| crystal | symmetry | system | method | remark | γ_surf [J/m²] |
|---|---|---|---|---|---|
| ZnS | P42/mnm | (001) surface, 7.6 Å film | PBE+D3(BJ) | doubtful: it includes the strain energy of another functional's geometry | 0.68 |
| LaSi | Cmcm | (100) surface, 6.9 Å film | DFT-PBE | - | 1.23 |
| LiScO2 | P41212 | (001) surface, 9.9 Å film | DFT-PBEsol | - | 1.26 |
| trigonal InGaAsSb (11-20) | P3m1 | t_film = 6.4 Å | DFT-PBEsol | - | 0.38 |
| HfZr2CN2 | Imm2 | (010) surface, 4.6 Å film | SevenNet-l3i5 (machine-learned potential) | - | 1.33 |
| NiTi2 | Fm-3m | (111) surface, 16.9 Å film | MACE-MPA-0 (machine-learned potential) | - | 1.39 |
| tetragonal In2AlP3 (100) | I-4m2 | t_film = 4.1 Å | DFT (LDA) | doubtful: it includes the strain energy of another functional's geometry | 0.73 |
| HfZr3 | P-6m2 | (11-20) surface, 6.4 Å film | DFT-r2SCAN | doubtful: it includes the strain energy of another functional's geometry | 1.86 |
| hexagonal FePtNi2 (11-20) | P-6m2 | t_film = 3.9 Å | DFT-PBE | - | 1.98 |
| rhombohedral CuAlTe2 (11-20) | R-3m | t_film = 4.0 Å | DFT-r2SCAN | doubtful: it includes the strain energy of another functional's geometry | 0.04 |
| CoAl6 | I4/mmm | (100) surface, 4.2 Å film | optB88-vdW | doubtful: it includes the strain energy of another functional's geometry | 1.45 |
| Co3Al4 | C2/m | (001) surface, 13.5 Å film | MACE-MPA-0 (machine-learned potential) | - | 1.56 |
| trigonal Al2NP (11-20) | P3m1 | t_film = 8.7 Å | BLYP | - | 0.21 |
| tetragonal Zr2CN (110) | P4/mmm | t_film = 13.8 Å | PET-MAD-S 1.6 (machine-learned potential) | - | 1.62 |
| monoclinic GaAl2 (001) | C2/m | t_film = 18.8 Å | DFT-PBE | - | 0.67 |
| tetragonal CaMn2Ge2 (100) | I4/mmm | t_film = 3.9 Å | DFT-PBE | doubtful: it includes the strain energy of another functional's geometry | 1.45 |
| Ba3NBi | P63/mmc | (10-10) surface, 6.7 Å film | AM05 | doubtful: it includes the strain energy of another functional's geometry | 0.44 |
| WMoSi4 | C2/m | (100) surface, 11.8 Å film | DFT-PBE | - | 2.41 |
| monoclinic HfO2 | P21/c | (010) surface, 5.2 Å film | MACE-MPA-0 (machine-learned potential) | - | 2.36 |
| α-PbO2-type SnO2 (100) | - | t_film = 9.6 Å | DFT-PBE | - | 1.48 |
| trigonal Ga2AlP3 (11-20) | P3m1 | t_film = 3.9 Å | PET-OMAD-S (machine-learned potential) | - | 0.77 |
| beta-GaAlO3 (100) | C2/m | t_film = 6.0 Å | DFT-r2SCAN | - | 0.59 |
| trigonal ordered HgSe0.5Te0.5 (11-20) | P3m1 | t_film = 4.5 Å | DFT-PBEsol | - | 0.11 |
| MnP-type PdSi (001) | - | t_film = 6.2 Å | SevenNet-l3i5 (machine-learned potential) | - | 1.18 |
| tetragonal Ti2Ag (001) | I4/mmm | t_film = 17.9 Å | r2SCAN+rVV10 | doubtful: it includes the strain energy of another functional's geometry | 3.16 |
| CdZn4S5 | I-4m2 | (100) surface, 5.9 Å film | DFT (LDA) | doubtful: it includes the strain energy of another functional's geometry | 0.71 |
| α′-Ag3In (111) | Pm-3m | t_film = 9.8 Å | DFT-PBE | - | 0.60 |
| rhombohedral ordered AlAs0.5Sb0.5 (11-20) | R3m | t_film = 10.5 Å | DFT-PBE | doubtful: it includes the strain energy of another functional's geometry | 0.56 |
| hexagonal ordered Hf0.5Zr0.5N (11-20) | P-6m2 | t_film = 9.5 Å | DFT-PBE | - | 2.45 |
| tetragonal PtCuAl4 (100) | I422 | t_film = 12.3 Å | DFT-PBE | - | 1.34 |
| orthorhombic Si2CN4 (100) | Aea2 | t_film = 8.3 Å | DFT (LDA) | doubtful: it includes the strain energy of another functional's geometry | 1.51 |
| alpha-quartz GeO2 (0001) | P3_221 | t_film = 5.7 Å | DFT-PBE | doubtful: it includes the strain energy of another functional's geometry | 1.66 |